Computed values

| formula | system | theory | remark | result |
|---|---|---|---|---|
| second transition state in the aqueous cleavage of the Si-N bond of Si(NH2)3-N(SiH3)2 (a cluster model of silicon nitride) by F⁻ with NH4⁺ | 3 further explicit waters, etchant at 1 mol/L, its parts already together, associative path; at this point: H transfer | B3LYP-D4/C-PCM | - | Si-N distance (bond to the leaving group) 1.775 Å; magnitude of the imaginary frequency 644 cm-1 |
| second intermediate in the aqueous cleavage of the Si-N bond of Si(OH)3-NHSiH3 (a cluster model of silicon nitride) by F⁻ | 3 further explicit waters, etchant at 1 mol/L, associative path; at this point: adduct | B3LYP-D4/C-PCM | - | Si-N distance (bond to the leaving group) 2.039 Å; Si-F distance (new bond) 1.705 Å; angle between the new bond and the bond to the leaving group 174 degrees |
| the fourth transition state in the aqueous cleavage of the Si-N bond of SiF3-NHSiH3 (a cluster model of silicon nitride) by OH⁻ | 3 further explicit waters, etchant at 1 mol/L, associative path; at this point: Si-N breaks | B3LYP-D4/C-PCM | - | Si-N distance (bond to the leaving group) 2.317 Å; magnitude of the imaginary frequency 173 cm-1 |
| second intermediate that forms as HCl cleaves the Si–N bond of an aqueous SiF3-NHSiH3 cluster representing silicon nitride | 3 further explicit waters, etchant at 1 mol/L, its parts already together, associative path; at this point: adduct | B3LYP-D4/C-PCM | - | Si-N distance (bond to the leaving group) 1.940 Å; Si-O distance (new bond) 1.668 Å; angle between the new bond and the bond to the leaving group 88 degrees |
| the first intermediate in the aqueous cleavage of the Si-N bond of SiF3-NHSiH3 (a cluster model of silicon nitride) by water (helped by F⁻) | 3 further explicit waters, etchant at 1 mol/L, associative path; at this point: adduct | B3LYP-D4/C-PCM | - | Si-N distance (bond to the leaving group) 1.727 Å |
| first intermediate (INT1) in the aqueous reaction of H3PO4 with Si(NH2)2F-NHSiH3 (silicon nitride cluster model, Si-N scission) | 6 further explicit waters, etchant at 1 mol/L, associative path; at this point: adduct | B3LYP-D4/C-PCM | - | Si-N distance (bond to the leaving group) 1.721 Å; Si-O distance (new bond) 1.694 Å; angle between the new bond and the bond to the leaving group 118 degrees |
| the gas-phase reaction Ru(C2H5)Cp(CO)2 + cyclo[NHSiH2NHSiH2] → Ru(NHSiH2NHSiH2CH2CH3)Cp(CO)2 | second reactant: a molecular model of a silazane ring of two Si; surface modeled: silicon nitride | ωB97X-D3(BJ) | a structure keeps a stray imaginary mode | Si-N distance (reacting bond in the second reactant) 1.73 Å; Si-N Mayer bond order (reacting bond in the second reactant) 1.05; Hirshfeld charge on the Si at the reaction site in the second reactant 0.42 e |
| third transition state in the aqueous cleavage of the Si-N bond of SiF2-NH in the ring SiF2NH(SiH2NH)2 (a cluster model of silicon nitride) by HF | 3 further explicit waters, etchant at 1 mol/L, associative path; at this point: Si-O forms | B3LYP-D4/C-PCM | - | Si-N distance (bond to the leaving group) 1.904 Å; magnitude of the imaginary frequency 60 cm-1; Si-O distance (forming bond) 3.039 Å; angle between the forming bond and the bond to the leaving group 69 degrees |
| second transition state for Si-N bond cleavage in the silicon nitride cluster model Si(OH)3-NHSi(OH)3 by H3PO4 in water | 3 further explicit waters, etchant at 1 mol/L, associative path; at this point: Si-N breaks | B3LYP-D4/C-PCM | - | Si-N distance (bond to the leaving group) 2.286 Å; magnitude of the imaginary frequency 102 cm-1 |
| first intermediate of aqueous Si-N bond cleavage by H2O, assisted by H3PO4, in Si(NHSiH3)2(NH2)-NHSiH3 (silicon nitride cluster model) | 3 further explicit waters, etchant at 1 mol/L, associative path; at this point: adduct | B3LYP-D4/C-PCM | - | Si-N distance (bond to the leaving group) 1.773 Å; Si-O distance (new bond) 1.873 Å; angle between the new bond and the bond to the leaving group 90 degrees |
| the sixth transition state in the aqueous cleavage of the Si-N bond of Si(NH2)2(OH)-N(SiH3)2 (a cluster model of silicon nitride) by water (helped by H3PO4) | 3 further explicit waters, etchant at 1 mol/L, associative path; at this point: Si-O forms | B3LYP-D4/C-PCM | - | Si-N distance (bond to the leaving group) 1.763 Å; magnitude of the imaginary frequency 73 cm-1; Si-O distance (forming bond) 2.471 Å; angle between the forming bond and the bond to the leaving group 179 degrees |
| the third transition state in the aqueous cleavage of the Si-N bond of Si(OSiH3)2(OH)-NHSiH3 (a cluster model of silicon oxynitride) by HF | 3 further explicit waters, etchant at 1 mol/L, associative path; at this point: Si-N breaks | B3LYP-D4/C-PCM | - | Si-N distance (bond to the leaving group) 2.539 Å; magnitude of the imaginary frequency 124 cm-1 |
| first transition state in the aqueous cleavage of the Si-N bond of SiF3-NHSiH3 (a cluster model of silicon nitride) by two HF | 3 further explicit waters, etchant at 1 mol/L, its parts already together, associative path; at this point: Si-F forms and H transfer | B3LYP-D4/C-PCM | - | Si-N distance (bond to the leaving group) 1.671 Å; magnitude of the imaginary frequency 68 cm-1; Si-F distance (forming bond) 2.616 Å; angle between the forming bond and the bond to the leaving group 79 degrees |
| third intermediate in the aqueous cleavage of the Si-N bond of Si(OSiH3)2(NH2)-NHSiH3 (a cluster model of silicon oxynitride) by water (helped by H3PO4) | 3 further explicit waters, etchant at 1 mol/L, associative path; at this point: adduct | B3LYP-D4/C-PCM | - | Si-N distance (bond to the leaving group) 1.944 Å |
| the intermediate in the aqueous cleavage of the Si-N bond of Si(NH2)3-NH2 (a cluster model of silicon nitride) by water (helped by F⁻) | 3 further explicit waters, etchant at 1 mol/L, associative path; at this point: adduct | B3LYP-D4/C-PCM | - | Si-N distance (bond to the leaving group) 2.077 Å; Si-O distance (new bond) 1.749 Å; angle between the new bond and the bond to the leaving group 177 degrees |
| reactant complex of the gas-phase reaction Ru(cyclo[CHCHCHCHN])(EtCp) + SiF(OSiH3)3 → Ru(EtCp)F + Si(OSiH3)3(cyclo[NCHCHCHCH]) | singlet; second reactant: a molecular model of a fluoride; surface modeled: silica | ωB97X-D3(BJ) | - | Si-N distance (bond that the reaction forms) 2.01 Å; Si-N Mayer bond order (bond that the reaction forms) 0.63 |
| second transition state in the aqueous cleavage of the Si-N bond of Si(NHSiH3)3-NH2 (a cluster model of silicon nitride) by HF with HCl | 3 further explicit waters, etchant at 1 mol/L, its parts already together, associative path; at this point: H transfer | B3LYP-D4/C-PCM | - | Si-N distance (bond to the leaving group) 1.985 Å; magnitude of the imaginary frequency 647 cm-1 |
| second transition state in the aqueous cleavage of the Si-N bond of Si(NH2)2(OH)-NH2 (a cluster model of silicon nitride) by water | 3 further explicit waters, in pure water, associative path; at this point: Si-N breaks | B3LYP-D4/C-PCM | - | Si-N distance (bond to the leaving group) 2.449 Å; magnitude of the imaginary frequency 158 cm-1 |
| second transition state in the aqueous cleavage of the Si-N bond of Si(NHSiH3)3-NH2 (a cluster model of silicon nitride) by two HF | 3 further explicit waters, etchant at 1 mol/L, its parts already together, associative path; at this point: Si-N breaks | B3LYP-D4/C-PCM | - | Si-N distance (bond to the leaving group) 2.697 Å; magnitude of the imaginary frequency 113 cm-1 |
| intermediate in the aqueous cleavage of the Si-N bond of Si(NH2)2F-NHSiH3 (a cluster model of silicon nitride) by OH⁻ | no further explicit waters, etchant at 1 mol/L, associative path; at this point: adduct | B3LYP-D4/C-PCM | - | Si-N distance (bond to the leaving group) 1.763 Å; Si-O distance (new bond) 1.779 Å; angle between the new bond and the bond to the leaving group 91 degrees |
| third transition state in the aqueous cleavage of the Si-N bond of Si(NHSiH3)2F-NHSiH3 (a cluster model of silicon nitride) by F⁻ | 3 further explicit waters, etchant at 1 mol/L, associative path; at this point: Si-F forms | B3LYP-D4/C-PCM | - | Si-N distance (bond to the leaving group) 1.768 Å; magnitude of the imaginary frequency 144 cm-1; Si-F distance (forming bond) 2.286 Å; angle between the forming bond and the bond to the leaving group 166 degrees |
| the first intermediate in the aqueous cleavage of the Si-N bond of Si(NH2)2F-NHSiH3 (a cluster model of silicon nitride) by HF with HCl | 3 further explicit waters, etchant at 1 mol/L, its parts already together, associative path; at this point: adduct | B3LYP-D4/C-PCM | - | Si-N distance (bond to the leaving group) 1.714 Å |
| second intermediate that forms as H3PO4 cleaves the Si–N bond of an aqueous Si(NH2)3-NHSiF3 cluster representing silicon nitride | 3 further explicit waters, etchant at 1 mol/L, associative path; at this point: adduct | B3LYP-D4/C-PCM | - | Si-N distance (bond to the leaving group) 1.757 Å; Si-O distance (new bond) 1.802 Å; angle between the new bond and the bond to the leaving group 86 degrees |
| fifth intermediate in the aqueous cleavage of the Si-N bond of Si(NH2)3-NHSi(CH3)3 (a cluster model of SiCN) by HF with H3O⁺ | 3 further explicit waters, etchant at 1 mol/L, its parts already together, associative path; at this point: adduct | B3LYP-D4/C-PCM | - | Si-N distance (bond to the leaving group) 1.962 Å |